Within HSE, FeH₂P₂O₇ (space group C2/c, #15) is found to have a calculated band-gap energy of 4.33 eV.